First-principles data

At the HSE06 level, iridium on the aluminum site (Ir_Al) in AlN (charge -2, spin 1, about C3v symmetry, nucleus: Al with 4 N at 1.82 to 1.91 Å, 3.48 Å from the atom with the most spin, mean of 3 alike) (remark: the isotropic part lacks core polarization) shows a ²⁷Al Fermi contact coupling A_iso of -2.55 MHz and a ²⁷Al dipolar hyperfine coupling b (A∥ = a_iso + 2b) of 0.32 MHz.